1. I$_{6}$K$_{2}$Re in P2$_{1}$/c, monoclinic: r2SCAN+rVV10 energy above the convex hull 0.0 meV atom⁻¹, E$_{coh}$ 2.86 eV/atom, crystallographic density D$_{x}$ 4.94 g cm⁻³, formation enthalpy with spin-orbit coupling -0.776 eV/atom
2. F$_{3}$Sb in Pnma, orthorhombic: r2SCAN+rVV10 electron mass parallel to the c-axis 1.1 mₑ, electron effective mass along b 4.9 mₑ, electron effective mass along a 12 mₑ